RPBE//rev-vdW-DF2 predicts that MoO2Cl2* dissociation into MoO2Cl* and Cl* on the Si-terminated (112) surface of tetragonal MoSi2 with 7.3 preadsorbed O atoms per nm² (1.24 nm² cell) (remark: the surface itself rearranges; an adsorbed state may be short-lived; it may split as it lands; the layer has a lower arrangement that the search missed; may include a further rebuilding of the surface) has an activation barrier from the adsorbed reactant of 0.15 eV.

optB88-vdW//rev-vdW-DF2 gives the reaction W(OH)* → WO* + H* on W(110) (remark: the same calculation in rev-vdW-DF2 missed its lab check) an activation barrier from the adsorbed reactant of 0.97 eV.

rev-vdW-DF2 predicts that CHCHCHCHCHCHO* dissociation to CHCHCHCHCHCO* + H* at the (111) surface of rhodium (remark: this method missed its lab check) has an activation barrier from the adsorbed reactant of 0.41 eV.

rev-vdW-DF2 predicts that CH3CCH(a) → CH3CC(a) + H(a) on the Al-terminated (100) face of RuAl (remark: this method missed its lab check; the program warned about an electronic state) has an activation barrier from the adsorbed reactant of 0.91 eV.

RPBE//rev-vdW-DF2 predicts that the reaction MoI2* → MoI* + I* on Mo(110) (remark: a bond is so stretched that an adsorbate may be little more than its pieces) has an activation barrier from the adsorbed reactant of 0.40 eV.

optB88-vdW//rev-vdW-DF2 gives the SiHF3* → SiHF2* + F* step on the Si-terminated IrSi(011) slab (axes b < a < c) (remark: the same calculation in rev-vdW-DF2 missed its lab check; the path may rise further; only an estimate, as no saddle converged; further bonds break past the saddle) an activation barrier from the adsorbed reactant of 0.15 eV and an energy of the transition state relative to the gas-phase reactant of -0.16 eV.

r2SCAN+rVV10//rev-vdW-DF2 gives the reaction CH* → C* + H* on Si-terminated ZrSi2(021) (axes c < a < b) (remark: the same calculation in rev-vdW-DF2 missed its lab check) an activation barrier from the adsorbed reactant of 1.73 eV.

rev-vdW-DF2 predicts that CHCHO* dissociation to C2H2* + O* at the (0001) surface of ruthenium (remark: this method missed its lab check) has an activation barrier from the adsorbed reactant of 0.98 eV.

optB88-vdW//rev-vdW-DF2 gives the reaction iPr-dad* → 2 CH3CH(CH3)NCH* on Al/Co-terminated CoAl(110) (iPr-dad: 1,4-diisopropyl-1,4-diazabutadiene) (remark: the same calculation in rev-vdW-DF2 missed its lab check) an activation barrier from the adsorbed reactant of 0.36 eV and an energy of the transition state relative to the gas-phase reactant of -2.83 eV.

RPBE//rev-vdW-DF2 gives the surface reaction SiI2N(C(CH3)(NCH3))(CH3)(ads) → Me-amd(ads) + SiI2(ads) on NiSi(111) (Ni/Si termination) (Me-amd: N,N'-dimethylacetamidinate) (remark: only an estimate, as no saddle converged) an activation barrier from the adsorbed reactant of 0.50 eV.

optB88-vdW//rev-vdW-DF2 predicts that the reaction AlH2(N(CH3)2)* → AlH(N(CH3)2)* + H* on Al-terminated γ-TiAl(110) (remark: the same calculation in rev-vdW-DF2 missed its lab check; the saddle is mainly another motion than the bond's breaking) has an activation barrier from the adsorbed reactant of 0.17 eV and an energy of the transition state relative to the gas-phase reactant of -2.08 eV.

optB88-vdW//rev-vdW-DF2 predicts that the reaction SiBrCl* → SiBr* + Cl* on Si-terminated Mo3Si(110) (remark: the same calculation in rev-vdW-DF2 missed its lab check) has an activation barrier from the adsorbed reactant of 0.44 eV.

optB88-vdW//rev-vdW-DF2 predicts that the reaction SiH3I* → SiH3* + I* on Si-terminated TaSi2(10-12) (remark: the same calculation in rev-vdW-DF2 missed its lab check; it probably has a faster way to split; the saddle is mainly another motion than the bond's breaking) has an activation barrier from the adsorbed reactant of 0.15 eV and an energy of the transition state relative to the gas-phase reactant of -0.29 eV.

rev-vdW-DF2 predicts that CCH2CH2CCCHCHC(ads) → CCH2CH2C(ads) + CCHCHC(ads) on O-covered Ir(111), initial O coverage 5.8 atoms nm⁻² (1.03 nm² cell) (remark: this method missed its lab check on clean surfaces' barriers; the layer rearranges into a higher form than its reference, and a lower one may exist; the barrier may be too high, as the path starts above the reactants' lowest state) has an activation barrier from the adsorbed reactant of 1.52 eV.

RPBE//rev-vdW-DF2 predicts that the surface reaction Al(Me-amd)(CH3)(ads) → Al(Me-amd)(ads) + CH3(ads) on NiAl(110) (Al/Ni termination) (Me-amd: N,N'-dimethylacetamidinate) has an activation barrier from the adsorbed reactant of 0.68 eV.

optB88-vdW//rev-vdW-DF2 gives the reaction Al(CH3CH(CH2)CH3)2* → Al(CH3CH(CH2)CH3)* + CH3CH(CH2)CH3* on Al-terminated Al3Ta(110) (remark: the same calculation in rev-vdW-DF2 missed its lab check; only an estimate, as no saddle converged) an activation barrier from the adsorbed reactant of 0.22 eV.

optB88-vdW//rev-vdW-DF2 gives Mo(NH)I3_ads → MoI3_ads + NH_ads on Mo2N(001) (β phase, Mo/N surface termination) (remark: the same calculation in rev-vdW-DF2 missed its lab check; the program warned about an electronic state; only an estimate, as no saddle converged) an activation barrier from the adsorbed reactant of 0.97 eV.

rev-vdW-DF2 gives the reaction Al(CH3CH(CH2)CH3)2(dmap)* → Al(CH3CH(CH2)CH3)2* + dmap* on Al-terminated θ-CuAl2(001) (dmap: 1-dimethylamino-2-propoxide) (remark: this method missed its lab check; the barrier may be too low, as DFT didn't follow the whole path; DFT didn't follow the whole path) an activation barrier from the adsorbed reactant of 0.79 eV and an energy of the transition state relative to the gas-phase reactant of -0.96 eV.

optB88-vdW//rev-vdW-DF2 gives the dissociation of adsorbed AlHCl into adsorbed AlCl and H on the Al/Ir-terminated IrAl(110) surface (remark: the same calculation in rev-vdW-DF2 missed its lab check; a bond is so stretched that an adsorbate may be little more than its pieces) an activation barrier from the adsorbed reactant of 0.14 eV.

rev-vdW-DF2 gives CH3C(CH)CH3(a) → CH3C(C)CH3(a) + H(a) on the Al-terminated (110) face of Al3Ti (remark: this method missed its lab check) an activation barrier from the adsorbed reactant of 0.48 eV.

r2SCAN+rVV10//rev-vdW-DF2 predicts that SiF2I* → SiF2* + I* on the Si-terminated C54-TiSi2(111) surface (remark: the same calculation in rev-vdW-DF2 missed its lab check) has an activation barrier from the adsorbed reactant of 0.10 eV.

r2SCAN+rVV10//rev-vdW-DF2 gives SiH3CH3* → CH3* + SiH3* on Ni-terminated δ-Ni2Si(100) (b < a < c) (remark: the same calculation in rev-vdW-DF2 missed its lab check; it probably has a faster way to split; an earlier saddle may be higher) an activation barrier from the adsorbed reactant of 0.93 eV and an energy of the transition state relative to the gas-phase reactant of -1.17 eV.

optB88-vdW//rev-vdW-DF2 gives CH2C(O)CHC(CH2)O* dissociation to CH2C(O)CHC(CH)O* + H* at the (0001) surface of cobalt (remark: the same calculation in rev-vdW-DF2 missed its lab check) an activation barrier from the adsorbed reactant of 0.86 eV.

rev-vdW-DF2 predicts that CH2OH(a) → CHOH(a) + H(a) on the Si-terminated (10-12) face of NbSi2 (remark: this method missed its lab check) has an activation barrier from the adsorbed reactant of 1.10 eV.